Simulation summary

Calculations on cubic mercury sulfide (HgS2) (Pa-3) with PBEsol (remark: doubtful: the cell is unstable against strain in DFT) yield a longitudinal speed of sound in a polycrystal of 3.846 km/s, a transverse speed of sound in a polycrystal of 1.523 km/s and an elastic Debye temperature of 186.0 K.
With PBE+D3, we obtain for Ga4TeSe2S (R3m) (-1.2% biaxial strain in the (0001) plane) a computed band gap of 0.62 eV.
Calculations on tetragonal titanium niobium boride (TiNbB2) (P4/mmm) with PBE yield a volume of 11.9 Å³/atom.
With PBEsol, we obtain for orthorhombic Ir-Co-Ni-Al compound IrCo2NiAl4 (Pmm2) a density of states within about 0.2 eV of the Fermi level of 0.550 states/eV per atom, a spin polarisation near the Fermi level of 3.25 % and a largest spin moment on one atom of 0.229 μB.
With r²SCAN, we obtain for alpha-cesium tin bromide ((110) biaxial strain, ε = +1%) a computed band gap of 0.71 eV.
With PBE, we obtain for orthorhombic tungsten titanium oxide (WTiO4) (Cmmm) (uniaxially strained by +2% along [010]) a volume of 11.2 Å³/atom.
With PBE, we obtain for a freestanding sheet of zirconium platinum sulfide (ZrPtS4) (uniaxial Δa/a0 = +0.8%, with a the shortest lattice vector) an electron affinity of 5.24 eV.
Calculations on monoclinic Rb2NaAgTi2O6 (C2) with PBEsol yield a volume of 15.0 Å³/atom.